DFT results

scalar-relativistic ωB97M-V gives the niobium–tungsten neutral-atom pair in isolation (lowest state found, referenced to the free atoms) (remark: not checked against measurements; lacks spin-orbit coupling, which matters here) a pair potential V(r) at r = 1.8 Å of -1.512 eV and a pair potential V(r) at r = 2 Å of -3.133 eV.
r²SCAN predicts that an O atom (bonded to 2 In, 1 Ga and 1 Zn; 3.23 Å from the defect) at an O vacancy holding two H (charge +2; as one H on metal and a hydroxyl; the missing O was bonded to 2 In, 1 Ga and 1 Zn; nearest metals Ga at 1.7 Å, In at 2.2 Å, Zn at 2.6 Å, In at 2.7 Å and Ga at 3.7 Å) in amorphous In-Ga-Zn oxide (In:Ga:Zn = 1:3:2) (remark: such values missed their lab check; a learned potential made the glass) has a nuclear quadrupole coupling constant C_Q of ¹⁷O of -2.75 MHz and an EFG tensor asymmetry of 0.14.
ωB97X-D3(BJ) gives the transition state for gas-phase oxidative addition of NH3 to RhCl(PF3) to give RhH(NH2)Cl(PF3) (reaction path with spin multiplicity 3) a d(N–H) of the breaking bond of 1.59 angstrom, a N-H Mayer bond order (breaking bond) of 0.35, a r_Rh–N (forming bond) of 2.02 angstrom, a Mayer bond order of the forming Rh-N bond of 0.64, a r_Rh–H (forming bond) of 1.61 angstrom and a Mayer bond order of the forming Rh-H bond of 0.62.
LAK on r2SCAN geometries predicts that an O atom (bonded to 1 In, 1 Ga and 1 Zn; 3.91 Å from the defect) at an O vacancy (charge +2; the missing O was bonded to 3 In; nearest metals In at 1.9 Å, In at 2.3 Å, In at 2.3 Å, Ga at 3.0 Å and Ga at 3.5 Å) in a-InGaZnO4 (cooling rate 3 K/ps) (remark: such values missed their lab check; a learned potential made the glass) has a nuclear quadrupole coupling constant C_Q of ¹⁷O of -4.69 MHz.